Computed values

a monoclinic ordered InAs0.5Sb0.5(010) slab in Cm (film 8.5 angstroms in thickness) was studied in PBEsol, where its work function equals 4.36 eV.
a hexagonal niobium disilicide(0001) slab (film 11.0 angstroms in thickness) was studied in LDA, where its work function equals 4.30 eV. Measurements on NbSi2 (P6222) find a work function of 4.19 eV (298 K).
A film with its surfaces parallel to the (100) planes of Zr-Zn compound Zr2Zn (around 8 Å in thickness) was studied in r2SCAN, where its work function equals 3.42 eV.
a monoclinic Ti3CN2(100) slab in C2/m (film 13.5 angstroms in thickness) was studied in r2SCAN, where its work function equals 3.51 eV.
Within PBEsol, a trigonal PtSTe(11-20) slab in P3m1 (film 7.7 angstroms in thickness) is found to have a work function of 5.12 eV.
Within r2SCAN, a 2D sheet of trigonal ZrSeTe in P3m1 (number of layers: 1) is found to have a work function of 4.91 eV.
Within r2SCAN, the (010) surface of TiGe2 in Immm (5.3 Å film) is found to have a work function of 4.28 eV.
a fluorite-type Al2Cu(110) slab (film 6.1 angstroms in thickness) was studied in PBEsol+D3(BJ), where its work function equals 4.45 eV.
The (100) surface of PtGe2 in Pnnm (14.4 Å film) was studied in rSCAN, where its work function equals 4.94 eV.
an orthorhombic ordered Zr0.5Ti0.5Si2(110) slab in F222 (film 6.4 angstroms in thickness) was studied in LDA, where its work function equals 4.22 eV.
Within PBEsol, the (001) surface of Ti2Cu in I4/mmm (21.2 Å film) is found to have a work function of 4.06 eV.
a MoAlB MAB phase(001) slab (film 7.7 angstroms in thickness) was studied in WC, where its work function equals 4.21 eV.
Within r²SCAN+rVV10, a 2D sheet of tetragonal Ti2CTe2 in I4/mmm (layer count 3) is found to have a work function of 4.64 eV.
The (110) surface of Mg4Ag5Cd in P4/mmm (7.1 Å film) was studied in r²SCAN+rVV10, where its work function equals 4.16 eV.
a rhombohedral Al-Cu compound AlCu(10-10) slab in R-3m (film 6.3 angstroms in thickness) was studied in PBEsol, where its work function equals 4.36 eV.
A (0001) film of Tc (about 9 Å thick) was studied in PBE, where its work function equals 4.65 eV.
A (010) film of PtNiGeSi (about 12 Å thick, with Pd for the outermost Pt) was studied in r2SCAN, where its work function equals 4.32 eV.
Within PBEsol, a tetragonal Ti-Nb-Ru compound TiNbRu2(110) slab in P4/mmm (film 6.5 angstroms in thickness) is found to have a work function of 4.62 eV.
The (100) surface plane of tetragonal lanthanum yttrium phosphide (LaY3P4) in I4/mmm (film 14.4 angstroms in thickness) was studied in PBE, where its work function equals 3.83 eV.
A film with its surfaces parallel to the (10-10) planes of Li-La-Bi compound Li3LaBi2 (t ≈ 12 Å, outermost Li atoms replaced with In) was studied in PBEsol, where its work function equals 4.56 eV.
Within revPBE, the (001) surface plane of orthorhombic niobium iridium silicide (NbIrSi) in Pnma (film 7.3 angstroms in thickness) is found to have a work function of 4.14 eV.
Within r2SCAN, the (100) surface of ZrSiSe in P4/nmm (9.0 Å film) is found to have a work function of 4.57 eV.
Within PBE, a (010) film of FeSb2 (about 10 Å thick) is found to have a work function of 4.67 eV.
The (101) surface plane of tetragonal Ta2Si (ditantalum silicide) in I4/mcm (film 9.8 angstroms in thickness) was studied in PBE, where its work function equals 3.99 eV.